formula, case, method, remark, vibrational frequency of C in the fixed host (lowest of three modes) [cm⁻¹], vibrational frequency of C in the fixed host (middle of three modes) [cm⁻¹], vibrational frequency of C in the fixed host (highest of three modes) [cm⁻¹]
interstitial C in the subsurface region of the Si/Ti-terminated C54 TiSi2(131) surface, "a < b < c, areal density 1.4 C nm⁻², lowest-energy site no deeper than 2.15 Å", rev-vdW-DF2, a host atom moved far off its site, 270, 370, 586